With r²SCAN, we obtain for Sc2Co2Si [C2/c, #15] an energy of formation of -0.51 eV per atom.
With r2SCAN+U, we obtain for BaLa2CoO5 [Immm, #71] an energy of formation of -3.03 eV per atom.